Computed values

At the r²SCAN+SOC level, a La_Sr center (11-fold site) in Sr3Sn4Sb (I4/mcm, No. 140) (site fraction 1/12) shows a DOS within ~0.4 eV of EF of 0.405 states/eV per atom.